The etch step (*O)3Si(OH) + HF(g) + H2O(g) → (*O)3SiF + H2O(g) + H2O(g) (HF replacing OH, with H2O as the proton's relay) on amorphous SiO2 with 2.1 OSiMe3 and 2.1 OH per nm² (at the Si that starts bonded to O at 1.60, O at 1.61, O at 1.62 and O at 1.65 Å, whose 1.62 Å bond breaks, 1.45 nm² cell) was studied in HSE06-D3(BJ)//r2SCAN+rVV10 with a CCSD(T) cluster correction (remark: not checked against measurements; one patch of a glass that a learned potential made; one site of one small amorphous model), where its energy change on co-adsorbing the two unreacted molecules (negative means bound) equals -1.00 eV, its ΔE (separated reactants → separated products) equals -0.01 eV, its reaction energy before product desorption (relative to isolated reactants) equals -1.06 eV and its energy required to desorb both gaseous products equals 1.05 eV.